r²SCAN predicts that TaH₂ [Fm3̄m] has a lowest q = 0 optical phonon frequency ν_opt (minus sign if imaginary) of 1044 cm⁻¹.